DFT results

When Zr substituting for Hf adjacent to a H interstitial defect in monoclinic HfO2 (charge 0, spin 1/2, about C1 symmetry, nucleus: O with 3 Hf at 2.13 to 2.26 Å and 1 Zr at 2.17 Å, 2.17 Å from the atom with the most spin) is calculated with DD-PBE0 on HSE06 geometries (remark: this charge is never the stable one), the isotropic ¹⁷O hyperfine coupling a is 0.13 MHz, the axial ¹⁷O hyperfine coupling b (A∥ = a + 2b) is -6.88 MHz and the net spin on the atom (in its Voronoi cell) is 0.077 electrons.